ScTi (P-6m2, hexagonal); r2SCAN; net spin moment 0.00 μ_B/atom
CuNiMnO4 (Imma); r2SCAN+U with the gap of HSE06, with independent particles; film extinction coefficient at 193 nm 1.41; film refractive index at 193 nm 2.01
monazite-type CaSeO4; r2SCAN; highest principal lattice thermal conductivity (LTC) at 300 K from an r2SCAN phonon BTE calculation 1.74 W/(m K)
ordered Sr0.75Ca0.25O (Pm-3m, cubic); r2SCAN+rVV10; V/N 16.2 Å^3/atom
SrSb4O11 (P6_322, hexagonal); r2SCAN; shear modulus μ 66 GPa; Young's modulus (Y) 175 GPa
ordered SrSe0.25S0.75 (C2/m, monoclinic); r2SCAN+rVV10; net spin moment 0.00 μ_B/atom
Ca2TmNbO6 (Imm2, orthorhombic), gap: HSE06, wavelength: 193, thickness: 500; r2SCAN with independent particles and HSE06's gap, at long wavelengths; independent-particle refractive index in the long-wavelength limit 1.96; IPA birefringence Δn(0) in the static limit 0.019
Rb3Ga2As2 (Immm, orthorhombic); r2SCAN; minimum plasma energy over polarizations 0.18 eV; ratio of the second-largest to the largest principal plasma energy 0.67; α_sol (flat surface) 74 %; plasmonic quality factor −ε1/ε2 at 1550 nm 0.00; reflectance R at λ = 1550 nm 13 %; reflectivity difference ΔR between polarisations at λ = 1550 nm 31 points
Ag6In (R-3, rhombohedral); r2SCAN; mass density 10.00 g cm⁻³; energy relative to competing phases 50 meV per atom; cohesive energy Ec 2.79 eV per atom; N(EF) 0.29 per eV per atom
AcSiS3(100) (P2_1/c, monoclinic); r2SCAN; E_surf 0.45 J m-2
CrVO4-type InVO4; QSGW; theoretical energy gap 6.36 eV
Bi2MgMnO6 (R3, rhombohedral); r2SCAN+U; V/N 12.0 Å^3/atom
ordered CdTe0.875S0.125 (P-42m, tetragonal); HSE06; theoretical energy gap 1.51 eV
Y8P4S3 (C2/m); r2SCAN; product λ⟨ω²⟩ of EPC constant and mean square phonon frequency in r2SCAN, with any SOC correction 196 meV²; Allen-Dynes logarithmic average frequency ωln (r2SCAN, any SOC correction included) 20.6 meV; depairing critical current density in the clean limit 0.00 MA/cm²
ordered BeTe0.6Se0.4 (I-4m2, tetragonal); HSE06; theoretical energy gap 2.63 eV
Fe2Mo3O12 (Pbcn); r2SCAN+U; mass density 3.49 g cm⁻³; energy relative to competing phases -12 meV per atom